With r2SCAN meta-GGA, we obtain for Y2PtSi2 (space group C2/m) a maximum atomic magnetic moment μ_max of 0.15 Bohr magnetons, a μ0M of 0.06 T and a magnitude of the spin polarization at the Fermi level of 49 %. Calculations on Ca3O6Ru (space group R-3) with r2SCAN meta-GGA yield a maximum atomic magnetic moment μ_max of 1.17 Bohr magnetons, a μ0M of 0.17 T, a magnitude of the spin polarization at the Fermi level of 100 % and a lowest energy among non-FM spin configurations, referenced to FM of 17 meV per magnetic atom. Calculations on K2NiO2 (space group I4/mmm) with r2SCAN+U yield a maximum atomic magnetic moment μ_max of 1.36 Bohr magnetons, a μ0M of 0.00 T and a lowest energy among non-FM spin configurations, referenced to FM of -6 meV per magnetic atom. Calculations on Al2Ge2La3 (space group Immm) with r2SCAN meta-GGA yield a maximum atomic magnetic moment μ_max of 0.20 Bohr magnetons, a μ0M of 0.00 T, a magnitude of the spin polarization at the Fermi level of 0.00 % and a lowest energy among non-FM spin configurations, referenced to FM of -5 meV per magnetic atom. Calculations on F7LiO5V4 (space group P1) with r2SCAN+U (remark: the magnetic order is undecided) yield a maximum atomic magnetic moment μ_max of 0.81 Bohr magnetons, a μ0M of 0.24 T and a lowest energy among non-FM spin configurations, referenced to FM of 1 meV per magnetic atom. With r2SCAN+rVV10, we obtain for O4PdSb (space group I4_1md) a maximum atomic magnetic moment μ_max of 0.66 Bohr magnetons, a μ0M of 0.17 T, a magnitude of the spin polarization at the Fermi level of 99 % and a lowest energy among non-FM spin configurations, referenced to FM of 13 meV per magnetic atom. With r2SCAN meta-GGA, we obtain for Ho2GaSi (space group P21/m) (remark: 4f moments left out; the magnetic order is undecided) a maximum atomic magnetic moment μ_max of 0.07 Bohr magnetons, a μ0M of 0.05 T, a magnitude of the spin polarization at the Fermi level of 9 % and a lowest energy among non-FM spin configurations, referenced to FM of 1 meV per magnetic atom. Experiment gives FeGe2 (I4/mcm) an ordered moment of 1 μB (for Fe, 4.2 K, approximate). With r2SCAN meta-GGA, we obtain for FeGe2 (space group I4/mcm) a maximum atomic magnetic moment μ_max of 2.08 Bohr magnetons, a μ0M of 0.00 T, a magnitude of the spin polarization at the Fermi level of 0.00 % and a lowest energy among non-FM spin configurations, referenced to FM of -68 meV per magnetic atom.